{"formula": "Ba4 Ca2 Pb1 S2 Se6 Sr1", "sg": "P1, triclinic", "xc": "r²SCAN", "energy of mixing ΔE_mix (reference states: Ba2SrCaSe3S and Ba2PbCaSe3S, both in space group P1) [meV atom⁻¹]": 0.496}